Simulation summary

With r2SCAN, we obtain for tetragonal SnSiC$_2$ [P$\bar{4}$m2] a SiC–SnC mixing energy (F$\bar{4}$3m endmembers as reference) of 117.5 meV per atom.